Compound & Symmetry & Case & Functional & Remark & Result \\
\hline
MgSc$_{2}$Ir(110) surface & Fm$\bar{3}$m & 9.4 Å thick film & DFT (r2SCAN) & - & electronic DOS in a window of about ±0.2 eV centered on the Fermi energy 0.942 states/eV per atom \\
Ti$_{5}$Zn$_{4}$Al(110) surface & P4/mmm & 7.9 Å thick film & DFT (r2SCAN) & - & electronic DOS in a window of about ±0.2 eV centered on the Fermi energy 0.583 states/eV per atom; electron spin polarization in an energy window around E$_{F}$ 2.30 %; largest single-site spin moment (m$_{max}$) 1.286 Bohr magnetons \\
YNiCuSi$_{2}$(100) surface & I$\bar{4}$m2 & 5.9 Å thick film & r²SCAN+rVV10 & - & electronic DOS in a window of about ±0.2 eV centered on the Fermi energy 0.615 states/eV per atom \\
L12 NbRh$_{3}$(111) surface & - & 8.9 Å thick film & DFT (LDA) & - & electronic DOS in a window of about ±0.2 eV centered on the Fermi energy 1.079 states/eV per atom \\
Cr$_{3}$C(001) surface & Pnma & 6.7 Å thick film & DFT (r2SCAN) & - & electronic DOS in a window of about ±0.2 eV centered on the Fermi energy 0.650 states/eV per atom \\
CaPdAlSi2 & I-4m2 & (100) surface, 4.1 Å film & DFT-PBEsol & - & electronic DOS in a window of about ±0.2 eV centered on the Fermi energy 0.274 states/eV per atom \\
Ag$_{2}$Cu$_{5}$(100) surface & I4/mmm & 5.5 Å thick film & DFT-PBEsol & - & electronic DOS in a window of about ±0.2 eV centered on the Fermi energy 0.338 states/eV per atom \\
Ti$_{4}$PtZn & - & (101) slab, roughly 9 Å in thickness, outermost Ti sites occupied by Hf & hybrid DFT (HSE06) & - & electronic DOS in a window of about ±0.2 eV centered on the Fermi energy 0.657 states/eV per atom \\
Pd2NiGe4 & R-3m & (11-20) surface, 9.6 Å film & HSE12s & - & electronic DOS in a window of about ±0.2 eV centered on the Fermi energy 0.389 states/eV per atom \\
YPd$_{2}$Au$_{8}$ & - & (100) slab, ~7 Å thick, indexed on the ordered crystal's axes & DFT (r2SCAN) & doubtful & electronic DOS in a window of about ±0.2 eV centered on the Fermi energy 0.394 states/eV per atom \\
TiNbFe$_{4}$(10$\bar{1}$0) surface & P$\bar{3}$m1 & 4.0 Å thick film & DFT-PBEsol & doubtful & electronic DOS in a window of about ±0.2 eV centered on the Fermi energy 1.393 states/eV per atom; electron spin polarization in an energy window around E$_{F}$ -38.02 %; largest single-site spin moment (m$_{max}$) 2.340 Bohr magnetons \\
PdNi3GeSi & P3m1 & - & hybrid DFT (HSE06) & - & electronic DOS in a window of about ±0.2 eV centered on the Fermi energy 0.362 states/eV per atom \\
ordered RhAs$_{0.5}$Sb$_{0.5}$(001) surface & P2$_{1}$/c & 11.5 Å thick film & hybrid DFT (HSE06) & - & electronic DOS in a window of about ±0.2 eV centered on the Fermi energy 0.418 states/eV per atom \\
PtAuCuIn(100) surface & I$\bar{4}$m2 & 6.0 Å thick film & r²SCAN+SOC & doubtful & electronic DOS in a window of about ±0.2 eV centered on the Fermi energy 0.438 states/eV per atom \\
MoPt2-type WPt$_{2}$(010) surface & - & 5.9 Å thick film & r²SCAN+SOC & - & electronic DOS in a window of about ±0.2 eV centered on the Fermi energy 1.073 states/eV per atom \\
RuTiZr2N4(010) slab & P21/m & 8.0 Å film & DFT-PBEsol & - & electronic DOS in a window of about ±0.2 eV centered on the Fermi energy 0.373 states/eV per atom \\
IrPtGe$_{2}$(001) surface & P2$_{1}$/m & 6.2 Å thick film & BEEF-vdW & - & electronic DOS in a window of about ±0.2 eV centered on the Fermi energy 0.421 states/eV per atom \\
LaV$_{6}$Sn$_{6}$(10$\bar{1}$1) surface & P6/mmm & 8.4 Å thick film & BLYP & - & electronic DOS in a window of about ±0.2 eV centered on the Fermi energy 0.736 states/eV per atom \\
Sc5HfZn6 & - & (010) film, about 14 Å thick ({110} on the underlying cubic axes), with Lu for the outermost Sc & SOGGA & - & electronic DOS in a window of about ±0.2 eV centered on the Fermi energy 1.011 states/eV per atom \\
Sr$_{3}$Rh$_{4}$Zn$_{2}$ & C2/m & - & DFT-PBEsol & - & electronic DOS in a window of about ±0.2 eV centered on the Fermi energy 0.871 states/eV per atom; Hill shear modulus 32.90 GPa; Hill-averaged Young's modulus 86.54 GPa; isotropic Poisson ratio (VRH) 0.315; longitudinal wave velocity of the polycrystalline aggregate 4.218 km/s; polycrystalline transverse sound velocity 2.190 km/s \\
ScAgZnAl(110) surface & F$\bar{4}$3m & 4.5 Å thick film & hybrid DFT (HSE06) & - & electronic DOS in a window of about ±0.2 eV centered on the Fermi energy 0.663 states/eV per atom \\
V$_{5}$Ga$_{3}$ & I$\bar{4}$m2 & - & DFT-PBEsol & - & electronic DOS in a window of about ±0.2 eV centered on the Fermi energy 0.653 states/eV per atom; Hill shear modulus 57.44 GPa; Hill-averaged Young's modulus 155.1 GPa; elastic tensor component C$_{11}$ 209.6 GPa; elastic tensor component C$_{12}$ 189.4 GPa; elastic tensor component C$_{13}$ 127.3 GPa \\
TiTa$_{2}$NbMo$_{4}$(11$\bar{2}$0) surface & R$\bar{3}$m & 4.5 Å thick film & HSE12 & - & electronic DOS in a window of about ±0.2 eV centered on the Fermi energy 0.874 states/eV per atom \\
α-ZrSi & - & - & r²SCAN+SOC & - & electronic DOS in a window of about ±0.2 eV centered on the Fermi energy 0.239 states/eV per atom \\